We ran DFT-PBE on a neutral Mg-on-Au antisite in MgBe4Au3 (space group R3) (32-atom cell, from the pure elements) and found that its defect formation energy is 0.92 eV.

We ran PET-OMAD-S (machine-learned potential) on Sn2SSe (space group R-3m) and found that its volume is 24.9 Å³/atom.

When the (11-20) surface of TiSiC2 (space group P3m1) (8.1 Å film) is calculated with DFT-HSE06, the ionization energy is 4.73 eV.

When the (010) surface of PdNiSi2 (space group Pmn21) (16.1 Å film) is calculated with DFT-PBE, the surface energy is 1.73 J/m2.